IrB (P-6m2), (11-20) surface plane, film 4.5 angstroms in thickness
functional: SevenNet-0 (machine-learned potential)
surface energy per unit area: 1.53 J/m²

CsK2CdF5 (Immm), (010) surface, 9.6 Å film
functional: HSEsol
computed band gap Eg: 5.06 eV

Au4RhBa8 (R-3m), neutral Au vacancy defect (Vac_Au) (site 1 of 2), 26-atom simulation cell
functional: rev-vdW-DF2
density of states within about 0.4 eV of the Fermi energy: 0.690 states/eV per atom

TiTa4C5 (R-3m), vanadium atom occupying a Ta lattice site (site 2 of 2), 1/16 substitution
functional: hybrid DFT (HSE06)
density of states within about 0.4 eV of the Fermi energy: 0.260 states/eV per atom

Mo2Ta2S7Te (P3m1), neutral Ta on the Mo site (Ta_Mo) (site 2 of 2), 36-site supercell, all Δμ = 0 relative to the elemental phases
functional: HSE06+D3(BJ)
remark: doubtful: it includes the strain energy of another functional's geometry
formation energy: -0.84 eV

Pb2Sn2Ir (Pnc2)
functional: rev-vdW-DF2
density of states within about 0.4 eV of the Fermi energy: 0.441 states/eV per atom

CdK2O2 (Pbcn), Ca atom occupying a K lattice site (Ca_K), 1/16 substitution
functional: PET-MAD-S 1.6 (machine-learned potential)
substitution energy E_sub: -2.00 eV

ZnHgBe2Te4 (P3m1), (11-20) surface plane, film 8.3 angstroms in thickness
functional: hybrid DFT (HSE06)
computed minimum direct energy gap: 2.455 eV

Ga6P4AsSb (Pm), neutral Sb on the Ga site (Sb_Ga) (site 4 of 6), 24-atom simulation cell
functional: PBEsol+D3(BJ)
computed energy gap between occupied and unoccupied states: 0.000 eV

InBi (P4/nmm)
functional: MS-PBEl
density of states within about 0.4 eV of the Fermi energy: 0.326 states/eV per atom

Tl3Cs2Cl5 (C2/m)
functional: HISS
computed band gap Eg: 4.24 eV

Sr2CaSbBr3 (P4/mmm), neutral Sr-on-Ca antisite, 28-atom cell
functional: DFT (r2SCAN)
computed maximum gap around the Fermi energy: 1.830 eV
computed energy gap between occupied and unoccupied states: 1.830 eV

SnAs (P6_3/mmc)
functional: hybrid DFT (HSE06)
density of states within about 0.2 eV of the Fermi energy: 0.207 states/eV per atom
average band velocity magnitude at EF: 12.45 10⁵ m/s

GaAu3Sr2 (Pmm2)
functional: hybrid DFT (HSE06)
density of states within about 0.4 eV of the Fermi energy: 0.455 states/eV per atom

PbGeI4 (C2/m), two-dimensional crystal, number of layers: 2
functional: r2SCAN+rVV10
average electron effective mass: 0.26 mₑ

Y2Mg3 (P4/mmm), neutral Mg vacancy defect (Vac_Mg) (site 3 of 4), 40-atom simulation cell
functional: HISS
density of states within about 0.4 eV of the Fermi energy: 0.651 states/eV per atom

Bi2Sr3 (P-3m1)
functional: DFT-PBEsol
unit-cell parameter a: 5.625 Å
c-axis length: 7.159 Å
mass density: 5.764 g/cm³
average nearest-neighbor distance ⟨dNN⟩: 3.383 Å
average distance from Sr to its 11 nearest neighbors: 3.770 Å

CaGe2O5 (Pbam), As atom occupying an O lattice site (As_O) (site 1 of 4), 1/20 substitution
functional: DFT (r2SCAN)
computed maximum gap around the Fermi energy: 0.570 eV
computed energy gap between occupied and unoccupied states: 0.219 eV

Co5V2Ta (I4/mmm), (100) surface plane, film 5.4 angstroms in thickness
functional: DFT (r2SCAN)
remark: doubtful
workfunction: 4.39 eV

AlBrI2 (Cm)
functional: DD-PBE0
computed maximum gap around the Fermi energy: 4.455 eV
computed energy gap between occupied and unoccupied states: 4.455 eV

MgBrAt (C2/m), two-dimensional crystal, 1L nanosheet
functional: r2SCAN+D4+SOC
ionization energy: 5.43 eV

PdIrHfSc (F-43m), neutral Hf on the Pd site (Hf_Pd), 32-atom simulation cell
functional: r2SCAN+D3(BJ)
density of states within about 0.4 eV of the Fermi energy: 0.727 states/eV per atom

LaCaS2 (P4/mmm), (110) surface plane, film 17.2 angstroms in thickness
functional: optB88-vdW
workfunction: 2.33 eV

Mn4NbTi3 (Pmmm), vanadium atom occupying a Ti lattice site (14-fold site), 1/12 substitution
functional: DFT (r2SCAN)
density of states within about 0.4 eV of the Fermi energy: 0.964 states/eV per atom